First-principles data

Within r2SCAN+rVV10, La-doped m-Hf₀.₅Zr₀.₅O₂ (P21/c), 6.25 cat% La, with 1.56% compensating O vacancies (clamped to the polar phase's (111) plane at +1% biaxial strain, in its own lowest orientation, one quasi-random Hf15Zr15La2O63 cell) is found to have a mean Bader charge of La of 2.13 e, a mean Bader charge of Hf of 2.71 e, a mean Bader charge of Zr of 2.67 e and a mean Bader charge of O of -1.35 e. Within r2SCAN+rVV10, La-doped polar orthorhombic ZrO₂ (Pca2₁) with La on 12.5% of cation sites, compensating vacancies on 3.12% of O sites, and the dopants filling adjacent cation planes normal to b in turn (stress-free, Zr28La4O62 cell) is found to have a mean Bader charge of La of 2.13 e, a mean Bader charge of Zr of 2.68 e and a mean Bader charge of O of -1.35 e. tetragonal (P42/nmc) Hf0.5Zr0.5O2 with La on 12.5% of the cation sites, Ge on 6.25% of the cation sites and compensating vacancies on 3.12% of the O sites (stress-free, one quasi-random Hf13Zr13La4Ge2O62 cell) was studied in r2SCAN+rVV10 (remark: the tetragonal cell is distorted, and is tetragonal only on average), where its mean Bader charge of La equals 2.16 e, its mean Bader charge of Hf equals 2.72 e, its mean Bader charge of Zr equals 2.68 e, its mean Bader charge of Ge equals 2.48 e and its mean Bader charge of O equals -1.35 e. Hf₀.₅Zr₀.₅O₂ in the tetragonal P42/nmc phase with 3.12% lanthanum and 3.12% tantalum substitution on the cation sublattice (stress-free, one quasi-random Hf15Zr15LaTaO64 cell) was studied in r2SCAN+rVV10, where its mean Bader charge of La equals 2.15 e, its mean Bader charge of Hf equals 2.74 e, its mean Bader charge of Zr equals 2.70 e, its mean Bader charge of Ta equals 3.00 e and its mean Bader charge of O equals -1.35 e. La-doped m-ZrO₂ (P21/c), 6.25 cat% La, with 1.56% compensating O vacancies (clamped to the polar phase's (111) plane at -3% biaxial strain, in its own lowest orientation, one quasi-random Zr30La2O63 cell) was studied in r2SCAN+rVV10, where its mean Bader charge of La equals 2.13 e, its mean Bader charge of Zr equals 2.67 e and its mean Bader charge of O equals -1.34 e.